AgGa2O2(AsO4) in C2/c by r²SCAN => electron band mass 0.35 m_0